AlIn4GaTe6, sheet by DFT (PBEsol) (remark: doubtful) → electron affinity 4.04 eV
WMoS₄, two-dimensional (2D) nanosheet, biaxial strain ε∥ = +2% by DFT (PBEsol) → electron affinity 4.31 eV
WTe2, sheet by DFT-LDA → electron affinity 3.71 eV
Bi3InSeSTe4, sheet by PBE+D3 (remark: doubtful) → electron affinity 4.58 eV
GeBi₂Te₄, two-dimensional (2D) nanosheet by DFT (PBEsol) (remark: doubtful) → electron affinity 4.82 eV
SnPtS₄, two-dimensional (2D) nanosheet by HSEsol → electron affinity 4.62 eV
Ga₂SeS, two-dimensional (2D) nanosheet by r2SCAN meta-GGA (remark: doubtful) → electron affinity 3.49 eV
NbSeSCl2, sheet, on the lattice of NbSeSBr2 by PBE0@PBE → electron affinity 2.90 eV
WMoTe₄, two-dimensional (2D) nanosheet by rSCAN → electron affinity 3.68 eV
In₃GaS₄, two-dimensional (2D) nanosheet, biaxial strain ε∥ = +1% by DFT (PBEsol) (remark: doubtful) → electron affinity 4.62 eV
GeS, two-dimensional (2D) nanosheet, uniaxial ΔL/L0 = -1.2% along the in-plane direction orthogonal to a shortest lattice vector by DFT-LDA → electron affinity 3.50 eV
Sn₃SO₆, two-dimensional (2D) nanosheet by PBE0@PBE → electron affinity 2.81 eV
Mg₂SnBr₆, two-dimensional (2D) nanosheet, biaxial strain ε∥ = -1.5% by HSE06@PBE → electron affinity 3.19 eV
TaNbSe₂S₂I₄, two-dimensional (2D) nanosheet by DFT-LDA → electron affinity 3.95 eV
TiSeTe, two-dimensional (2D) nanosheet, constrained to the HfSeTe lattice by revPBE (remark: doubtful) → electron affinity 4.67 eV
InGa₅Te₆, two-dimensional (2D) nanosheet, biaxial strain ε∥ = -1.2% by DFT-LDA → electron affinity 3.49 eV
MoTe2, sheet by DFT-LDA → electron affinity 3.91 eV
InGaO₂, two-dimensional (2D) nanosheet by HSE06@PBE (remark: doubtful) → electron affinity 6.45 eV
Mo₂SeS₃, two-dimensional (2D) nanosheet, uniaxial strain of -1.2% parallel to the shortest primitive vector by HSE06@PBE (remark: doubtful) → electron affinity 3.32 eV
Ti₂SSe₃, two-dimensional (2D) nanosheet, constrained to the Sn₂SSe₃ lattice by r2SCAN meta-GGA → electron affinity 5.35 eV
KI, sheet, on the lattice of TlI by SCAN → electron affinity 1.26 eV
Sb2S3, sheet, -1.6% uniaxial strain along a shortest lattice vector by PBE+D4 → electron affinity 4.91 eV
As₂Se₃, two-dimensional (2D) nanosheet, uniaxial strain of +1.2% parallel to the shortest primitive vector by HSE06+D3(BJ) → electron affinity 4.27 eV
CaH4ZnO4, sheet, -0.5% biaxial strain in its plane by rev-vdW-DF2 → electron affinity 0.99 eV